| formula | space group | theory | width of the photon-energy range with hyperbolic dispersion [eV] | mean imaginary part of the interband dielectric function from 800 to 2500 nm |
|---|---|---|---|---|
| Sr2PtCu3Ge4 | P-4m2 | r2SCAN meta-GGA | 0.00 | 33 |
| NbVPd | P-1 | r2SCAN meta-GGA | 0.00 | 57 |
| CaAu4Sn5 | Immm | r2SCAN meta-GGA | 0.00 | 42 |
| LaMg3Al8 | P3m1 | r2SCAN meta-GGA | 0.00 | 91 |
| Pt6Zn8Al | R-3 | r2SCAN meta-GGA | 0.00 | 39 |
| SrNiPdSb2 | P4/nmm | r2SCAN meta-GGA | 0.00 | 29 |
| NiBi4 | P4/nbm | r²SCAN+rVV10 | 0.00 | 55 |
| Sc2Ni6Si | C2/m | r2SCAN meta-GGA | 0.00 | 49 |
| Mg2RhAg | P4/mmm | r2SCAN meta-GGA | 0.00 | 24 |
| Cu3Al | R-3m | r2SCAN meta-GGA | 0.00 | 21 |
| Y5ZrRu6 | Immm | r2SCAN meta-GGA | 0.00 | 11 |
| Ag2Au3Ga2 | C2/m | r2SCAN meta-GGA | 0.00 | 47 |
| NiAgIn | Cmcm | r2SCAN meta-GGA | 0.00 | 15 |
| Sr2Ni3Ge2 | Pmma | r2SCAN meta-GGA | 0.04 | 28 |
| La2Ag2Zn15 | R-3m | r2SCAN meta-GGA | 0.00 | 54 |
| Y6GeSe2S3 | C2/m | r2SCAN meta-GGA | 0.00 | 16 |